DFT results

DFT (PBEsol) gives Ag2HfWO6 (space group R-3) an elastic stiffness c13 of 148.9 GPa, an elastic stiffness c33 of 251.9 GPa, an elastic stiffness c44 of 71.53 GPa, a Poisson's ratio from the Hill-averaged bulk and shear moduli of 0.341, a polycrystalline longitudinal sound velocity of 5.460 km/s and an aggregate shear-wave velocity VS of 2.684 km/s.
DFT (PBEsol) gives RbK3Na2P2 (space group P3m1) a mean atomic volume of 30.6 Å³/atom.
PET-OMat-S+D3(BJ) (machine-learned potential) predicts that KLi₂Sb (space group R3m) has an elastic stiffness c44 of 2.35 GPa and a Poisson's ratio from the Hill-averaged bulk and shear moduli of 0.267.
DFT (PBEsol) gives Hf₃NbN₄ (space group I4/mmm) a DOS within ~0.2 eV of EF of 0.368 states/eV per atom, a shear modulus (VRH average) of 164.0 GPa, a Young's modulus (Voigt–Reuss–Hill average) of 414.9 GPa, an elastic stiffness c11 of 659.0 GPa, an elastic stiffness c12 of 111.8 GPa and an elastic stiffness c13 of 112.2 GPa.